adsorbate-free Ru(0001), surface Ru atom (bonded to 9 Ru, and to Cl of the adsorbate; level with the adsorbate-free surface's top heavy atom; one of 8 alike) beside the adsorbed product of the step MoCl4* → MoCl3* + Cl* (earlier: MoCl5 dissociates at its bond to Cl), coverage 0.99 × 10¹⁴ cm⁻²
functional: RPBE ΔSCF on r2SCAN+rVV10 geometries
remark: its lab check passed, but had no case like this; the product may have lower forms
core-level Ru 3d5/2 binding energy (from the Fermi level, calibrated to one measured line): 279.72 eV
core-level Ru 3d5/2 binding-energy shift (relative to the substrate's own line): -0.27 eV